Calculated properties

## CaNi2As2 [I4/mmm]
DFT (r2SCAN) results
volume: 16 Å³ per atom